| Crystal | Space group | Case | Functional | Remark | Result |
|---|---|---|---|---|---|
| the fcc Rh(111) / C11b MoSi2(110) junction | - | listed from the bottom up, matched at 3:1 surface cells, strained by up to 1.6%, close-packed rows parallel | r2SCAN | an idealized interface | net Bader charge of the lower Rh normalized to interface area -5.3 e/nm²; net Bader charge per area σ_Bader of the upper MoSi2 5.3 e/nm² |
| surface reaction CoH(PF3)2_ads → CoH(PF3)_ads + PF3_ads over Co(0001) | - | - | r²SCAN+rVV10//rev-vdW-DF2 | the same calculation in rev-vdW-DF2 missed its lab check; an earlier saddle may be higher; the saddle is mainly another motion than the bond's breaking | forward activation barrier from the adsorbed reactant 0.28 eV |
| perovskite CaTiO3 with 3 Ca replaced by Y and 3 Ti by Al in a supercell of 8 formula units | - | one quasi-random cell, stress-free, space group P1, pseudocubic axes a ≤ b ≤ c, single domain at 0 K and fixed strain | PBEsol | the same calculation in r2SCAN+rVV10 missed its lab check; the perovskite cell's tilts and polarity may come from its cation order; the cell is polar, so this may be a frozen ferroelectric's response; r2SCAN+rVV10 overestimates undoped CaTiO3's permittivity | isotropic average of the static dielectric tensor 59.0; total (electronic + ionic) dielectric constant along a 61.4; static κ along the b axis 74.4; static permittivity εc 41.3 |
| SiOCH, modeled as methylated amorphous SiO2 with 2.8 Si-CH3 and 1.4 OH per nm² | - | TiBr4 adsorbed, 1.45 nm² cell, gas at 10 Pa | transition-state theory on ωB97M-V//r²SCAN+rVV10 | not checked against measurements; one patch of a glass that a learned potential made; the slab may have a lower form | base-10 logarithm of the equilibrium fractional coverage of the intact adsorbate at 250 °C, without reactions -8.4 |
| gas-phase protolysis Ru(EtCp)(dmpd) + N2H4 → Ru(NH2NH)(dmpd) + EtCpH | - | EtCpH: 1-ethylcyclopentadiene, dmpd: 2,4-dimethylpentadienyl | transition-state theory with Eckart tunneling on PBE0-D3(BJ)//ωB97X-D3(BJ) | the same calculation in ωB97M-V missed its lab check on rates; part of the path wasn't followed, so the barrier may be higher | log₁₀ of the rate coefficient in cm³ molecule⁻¹ s⁻¹ at 100 °C in the high-pressure limit -35.4; log₁₀ of the rate coefficient in cm³ molecule⁻¹ s⁻¹ at 200 °C in the high-pressure limit -31.1; log₁₀ of the rate coefficient in cm³ molecule⁻¹ s⁻¹ at 300 °C in the high-pressure limit -28.4; log₁₀ of the rate coefficient in cm³ molecule⁻¹ s⁻¹ at 400 °C in the high-pressure limit -26.4 |
| bare TiN(100) | - | tricarbonyl(trimethylenemethane)ruthenium adsorbed on a full inhibitor layer of bis(dimethylamino)dimethylsilane (bound by SiMe2(NMe2)2 → SiC4H12N* + C2H6N*; 1.1 per nm²), 1.78 nm² cell | r²SCAN+rVV10 | its electronic state is in doubt | nearest-neighbour distance from the molecule's O to surface Ti 2.33 Å; h(Ru) of the precursor above the uppermost heavy atom of the unperturbed layer 2.1 Å; net Bader charge of the adsorbed molecule -0.13 e |
| anatase-phase TiO2 with 1 Sr substituted for Ti and 1 O atom removed in a cell of 8 formula units | - | lowest arrangement found, stress-free, space group P1, the ideal anatase cell's axes a ≤ b | r²SCAN+rVV10 | this method missed its lab check; the anatase cell is probably only metastable; the anatase cell is partly reconstructed | soft-mode frequency along the a axis 216 cm^-1; soft phonon frequency for polarization along b 222 cm^-1; ω_soft (E ∥ c) 302 cm^-1; fraction of the a-axis ionic permittivity due to the soft mode 0.13; fractional soft-mode contribution to ε_ion along b 0.22; ratio of the soft-mode dielectric strength to the ionic permittivity along c 0.16 |
| CuAu-I ordered In0.5Ga0.5As | P-4m2, No. 115 | H_{i}–C_{As}, an ordered alloy, in its lowest form at each charge | HSE06 | not checked against measurements | relaxation volume ΔV_rel of the 0 charge state -10.3 Å³; rate of change of formation energy with (001) in-plane biaxial tensile strain at charge 0 22 meV/%; strain coefficient of the formation energy (tension positive) for uniaxial loading along [100] of the tetragonal cell with free lateral relaxation, most negative or least positive over orientations, charge 0 -19 meV/%; maximum strain derivative of the defect formation energy over orientations, uniaxial tension along [100] of the tetragonal cell, charge state 0 40 meV/% |